hexagonal Cr2AlC(0001) on top of hexagonal V2GaC(0001), fit 2; r²SCAN+rVV10; ideal work of separation (W_sep): 6.38 J/m²; shortest interatomic distance across the interface: 2.69 Å; contact potential difference: -0.238 eV
Pm-3m TmMg(100) on Pnma NiSi(001); r²SCAN+rVV10; ideal work of separation (W_sep): 3.73 J/m²; shortest interatomic distance across the interface: 2.61 Å; contact potential difference: -1.64 eV
cubic BaZrO3(100) on top of tetragonal BaZrN2(001); r²SCAN+rVV10; ideal work of separation (W_sep): 2.92 J/m²; shortest interatomic distance across the interface: 2.21 Å; interface dipole potential step ΔV: 2.08 eV
Cmcm InPO4(011) on F-43m BN(110); r²SCAN+rVV10; ideal work of separation (W_sep): 0.815 J/m²; shortest interatomic distance across the interface: 1.49 Å; interface dipole potential step ΔV: -0.0528 eV
Fm-3m Ag(100) on Fd-3m MgIn2S4(100); r²SCAN+rVV10 (remark: this method failed a lab check: work of separation); ideal work of separation (W_sep): 1.07 J/m²
monoclinic HgCdO2(11-1)/tetragonal CuInSe2(110) heterojunction; r²SCAN+rVV10 with HSE06 band edges; valence band offset Ev(HgCdO2) − Ev(CuInSe2): -1.24 eV; conduction band offset Ec(HgCdO2) − Ec(CuInSe2): -0.129 eV
hexagonal Hf5Ge3(10-10) on top of tetragonal AgInS2(110); r²SCAN+rVV10; shortest interatomic distance across the interface: 2.51 Å; interface dipole potential step ΔV: -1.66 eV
P21/c MoO2(10-1) on P63/mmc Mg(0001), fit 2; r²SCAN+rVV10; ideal work of separation (W_sep): 2.28 J/m²; shortest interatomic distance across the interface: 1.90 Å; contact potential difference: 0.921 eV
cubic HfN(100) on top of W(100) (Im-3m), fit 2; r²SCAN+rVV10; ideal work of separation (W_sep): 3.19 J/m²; shortest interatomic distance across the interface: 2.49 Å; contact potential difference: -2.07 eV
InSe(0001) (P6_3/mmc)/orthorhombic Cs2S(101) heterojunction; r²SCAN+rVV10 with HSE06 band edges; valence band offset Ev(InSe) − Ev(Cs2S): -0.977 eV; conduction band offset Ec(InSe) − Ec(Cs2S): -3.07 eV
In0.125Al0.875As0.25Sb0.75/InGaSb (6.25% In) heterojunction on Al0.8125Ga0.1875Sb(001); HSE06 with spin–orbit coupling; conduction band offset Ec(In0.0625Ga0.9375Sb) − Ec(In0.125Al0.875As0.25Sb0.75): -0.449 eV; valence band offset Ev(In0.125Al0.875As0.25Sb0.75) − Ev(In0.0625Ga0.9375Sb): -0.458 eV; computed energy gap of In0.125Al0.875As0.25Sb0.75: 1.35 eV; computed energy gap of In0.0625Ga0.9375Sb: 0.442 eV
cubic NbN(100) on top of tetragonal Ga2AsP(100) [zincblende (110)]; r²SCAN+rVV10 (remark: this method failed a lab check: work of separation); ideal work of separation (W_sep): 1.25 J/m²
tetragonal AgGaS2(101) on top of orthorhombic CaZrO3(010); r²SCAN+rVV10; ideal work of separation (W_sep): 0.892 J/m²; shortest interatomic distance across the interface: 1.82 Å; interface dipole potential step ΔV: 0.643 eV
orthorhombic BaZnOS(010) on top of orthorhombic BaTiO3(100); r²SCAN+rVV10; ideal work of separation (W_sep): 0.620 J/m²; shortest interatomic distance across the interface: 2.60 Å; interface dipole potential step ΔV: -0.382 eV
rhombohedral Pt3Te4(0001) on top of orthorhombic BaCu2S2(101); r²SCAN+rVV10; shortest interatomic distance across the interface: 2.68 Å; interface dipole potential step ΔV: 0.284 eV
cubic YNi2(110) on top of cubic NdZn(110); r²SCAN+rVV10; ideal work of separation (W_sep): 2.86 J/m²; shortest interatomic distance across the interface: 2.30 Å; contact potential difference: 0.539 eV